With DFT-PBE, we obtain for a 2D sheet of As4Se3S3 (uniaxially strained by +4% along a shortest lattice vector) an electron effective mass of 0.94 mₑ.

Calculations on Mg2ZnO3 [P-3m1, #164] (ε_[1-100] = -0.8%, uniaxial) with DFT (LDA) yield an electron effective mass of 0.31 mₑ.